HfZr2NiRh2In3 (space group Amm2) / r²SCAN / Hf 5d partial density of states at the Fermi level per eV per Hf atom: 0.43 / Zr 4d partial density of states at the Fermi level per eV per Zr atom: 0.51 / Ni 3d partial density of states at the Fermi level per eV per Ni atom: 0.36 / Rh 4d partial density of states at the Fermi level per eV per Rh atom: 0.35 / In 5s partial density of states at the Fermi level per eV per In atom: 0.018 / In 5p partial density of states at the Fermi level per eV per In atom: 0.29
LaIr4In2Ge4 (space group I-42m, No. 121) / r²SCAN / Ge 4p partial density of states at the Fermi level per eV per Ge atom: 0.15
Sc4GeBiSe2 (space group P2/m, No. 10) / r²SCAN / Sc 3d partial density of states at the Fermi level per eV per Sc atom: 0.50 / Ge 4s partial density of states at the Fermi level per eV per Ge atom: 0.002 / Ge 4p partial density of states at the Fermi level per eV per Ge atom: 0.070 / Bi 6s partial density of states at the Fermi level per eV per Bi atom: 0.002 / Bi 6p partial density of states at the Fermi level per eV per Bi atom: 0.088 / Se 4p partial density of states at the Fermi level per eV per Se atom: 0.045
Li8AuIn2 (space group R-3m, No. 166) / r²SCAN / Au 5d partial density of states at the Fermi level per eV per Au atom: 0.030 / In 5s partial density of states at the Fermi level per eV per In atom: 0.068 / In 5p partial density of states at the Fermi level per eV per In atom: 0.79
La2Zn4Ge3Si (space group P-4m2) / r²SCAN / La 5d partial density of states at the Fermi level per eV per La atom: 0.36 / La 4f partial density of states at the Fermi level per eV per La atom: 0.12 / Zn 3d partial density of states at the Fermi level per eV per Zn atom: 0.008 / Ge 4s partial density of states at the Fermi level per eV per Ge atom: 0.024 / Ge 4p partial density of states at the Fermi level per eV per Ge atom: 0.16 / Si 3p partial density of states at the Fermi level per eV per Si atom: 0.26
CsMo3S3 (space group P63/m, No. 176) / r²SCAN / Mo 4d partial density of states at the Fermi level per eV per Mo atom: 0.017 / S 3p partial density of states at the Fermi level per eV per S atom: 0.002
Ti6VTe2 (space group P-62m) / r²SCAN / Ti 3d partial density of states at the Fermi level per eV per Ti atom: 0.73 / V 3d partial density of states at the Fermi level per eV per V atom: 0.55 / Te 5s partial density of states at the Fermi level per eV per Te atom: 0.004 / Te 5p partial density of states at the Fermi level per eV per Te atom: 0.038
Pd8In2Bi (space group C2/m, No. 12) / r²SCAN / Pd 4d partial density of states at the Fermi level per eV per Pd atom: 0.36 / In 5s partial density of states at the Fermi level per eV per In atom: 0.099 / In 5p partial density of states at the Fermi level per eV per In atom: 0.39 / Bi 6s partial density of states at the Fermi level per eV per Bi atom: 0.12 / Bi 6p partial density of states at the Fermi level per eV per Bi atom: 0.49
HfTaC (space group Pnma, No. 62) / r²SCAN / Hf 5d partial density of states at the Fermi level per eV per Hf atom: 0.68 / Ta 5d partial density of states at the Fermi level per eV per Ta atom: 0.50 / C 2p partial density of states at the Fermi level per eV per C atom: 0.092
La3SnSb2 (space group Immm) / r2SCAN+rVV10 / La 5d partial density of states at the Fermi level per eV per La atom: 0.40 / La 4f partial density of states at the Fermi level per eV per La atom: 0.085 / Sn 5s partial density of states at the Fermi level per eV per Sn atom: 0.006 / Sn 5p partial density of states at the Fermi level per eV per Sn atom: 1.32 / Sb 5s partial density of states at the Fermi level per eV per Sb atom: 0.004 / Sb 5p partial density of states at the Fermi level per eV per Sb atom: 0.26
LaY2Pd2 (space group P4/mbm, No. 127) / r²SCAN / La 5d partial density of states at the Fermi level per eV per La atom: 1.79 / La 4f partial density of states at the Fermi level per eV per La atom: 0.17 / Y 4d partial density of states at the Fermi level per eV per Y atom: 1.19 / Pd 4d partial density of states at the Fermi level per eV per Pd atom: 0.16
MnNiPdPt (space group Pmmm, No. 47) / r²SCAN / Mn 3d partial density of states at the Fermi level per eV per Mn atom: 0.27 / Ni 3d partial density of states at the Fermi level per eV per Ni atom: 0.80 / Pd 4d partial density of states at the Fermi level per eV per Pd atom: 0.30 / Pt 5d partial density of states at the Fermi level per eV per Pt atom: 0.39
V4Mo2In3C3 (space group C2/c, No. 15) / r²SCAN / V 3d partial density of states at the Fermi level per eV per V atom: 1.20 / Mo 4d partial density of states at the Fermi level per eV per Mo atom: 0.90 / In 5s partial density of states at the Fermi level per eV per In atom: 0.023 / In 5p partial density of states at the Fermi level per eV per In atom: 0.14 / C 2p partial density of states at the Fermi level per eV per C atom: 0.070
WCoNiRu (space group Pmmm, No. 47) / r²SCAN / W 5d partial density of states at the Fermi level per eV per W atom: 0.45 / Co 3d partial density of states at the Fermi level per eV per Co atom: 0.52 / Ni 3d partial density of states at the Fermi level per eV per Ni atom: 0.39 / Ru 4d partial density of states at the Fermi level per eV per Ru atom: 0.44
ScTaFeRu (space group P4mm, No. 99) / r²SCAN / Sc 3d partial density of states at the Fermi level per eV per Sc atom: 0.24 / Ta 5d partial density of states at the Fermi level per eV per Ta atom: 0.25 / Fe 3d partial density of states at the Fermi level per eV per Fe atom: 0.27 / Ru 4d partial density of states at the Fermi level per eV per Ru atom: 0.13
HfVB2 (space group Amm2) / r²SCAN / Hf 5d partial density of states at the Fermi level per eV per Hf atom: 0.42 / V 3d partial density of states at the Fermi level per eV per V atom: 0.85 / B 2p partial density of states at the Fermi level per eV per B atom: 0.059
SrLaMg4 (space group F-43m) / r²SCAN / Sr 4d partial density of states at the Fermi level per eV per Sr atom: 0.78 / La 5d partial density of states at the Fermi level per eV per La atom: 1.26 / La 4f partial density of states at the Fermi level per eV per La atom: 0.11
Ca2RhIrSb2 (space group Ibam) / r²SCAN / Ca 3d partial density of states at the Fermi level per eV per Ca atom: 0.34 / Rh 4d partial density of states at the Fermi level per eV per Rh atom: 0.69 / Ir 5d partial density of states at the Fermi level per eV per Ir atom: 0.50 / Sb 5s partial density of states at the Fermi level per eV per Sb atom: 0.013 / Sb 5p partial density of states at the Fermi level per eV per Sb atom: 0.38
V12PdGe3 (space group Pmmm, No. 47) / r²SCAN / V 3d partial density of states at the Fermi level per eV per V atom: 1.26 / Pd 4d partial density of states at the Fermi level per eV per Pd atom: 0.37 / Ge 4s partial density of states at the Fermi level per eV per Ge atom: 0.016 / Ge 4p partial density of states at the Fermi level per eV per Ge atom: 0.16
Sc5Ga3Al (space group P63/mcm, No. 193) / r²SCAN / Sc 3d partial density of states at the Fermi level per eV per Sc atom: 0.82 / Ga 4s partial density of states at the Fermi level per eV per Ga atom: 0.014 / Ga 4p partial density of states at the Fermi level per eV per Ga atom: 0.22 / Al 3p partial density of states at the Fermi level per eV per Al atom: 0.16
Pr3Sn (space group Pm-3m) / r²SCAN / Pr 5d partial density of states at the Fermi level per eV per Pr atom: 1.40 / Sn 5s partial density of states at the Fermi level per eV per Sn atom: 0.023 / Sn 5p partial density of states at the Fermi level per eV per Sn atom: 0.35
NbMnB (space group Pmma, No. 51) / r²SCAN / Nb 4d partial density of states at the Fermi level per eV per Nb atom: 0.51 / Mn 3d partial density of states at the Fermi level per eV per Mn atom: 0.91 / B 2p partial density of states at the Fermi level per eV per B atom: 0.11
La3Pt3Zn (space group Cmcm) / r²SCAN / La 5d partial density of states at the Fermi level per eV per La atom: 0.88 / La 4f partial density of states at the Fermi level per eV per La atom: 0.10 / Pt 5d partial density of states at the Fermi level per eV per Pt atom: 0.17 / Zn 3d partial density of states at the Fermi level per eV per Zn atom: 0.009
ScHfIn6 (space group P4/mmm, No. 123) / r²SCAN / Sc 3d partial density of states at the Fermi level per eV per Sc atom: 0.49 / Hf 5d partial density of states at the Fermi level per eV per Hf atom: 0.51 / In 5s partial density of states at the Fermi level per eV per In atom: 0.077 / In 5p partial density of states at the Fermi level per eV per In atom: 0.15